Calculated properties

surface reaction C5H5* → cyclo[CCHCHCHCH]* + H* on Mo3Si(110) (Si termination)
functional: r2SCAN+rVV10//rev-vdW-DF2
remark: not checked against measurements
reaction energy with each species adsorbed separately: 0.02 eV

*CH3C(CH)(CH3)NH2 → *CH3C(C)(CH3)NH2 + *H over Co(0001)
functional: RPBE//rev-vdW-DF2
remark: not checked against measurements
reaction energy with each species adsorbed separately: -0.20 eV

the reaction Mo(C2H5)Cp2Cl* → MoCp2Cl* + C2H5* on Mo(110)
functional: r2SCAN+rVV10//rev-vdW-DF2
remark: this method puts whole depositions too far uphill
reaction energy with each species adsorbed separately: -0.67 eV

surface dissociation step CH3NC* + * → CH2NC* + H* on Al/Co-terminated CoAl(110)
functional: RPBE//rev-vdW-DF2
remark: not checked against measurements
reaction energy with each species adsorbed separately: 0.10 eV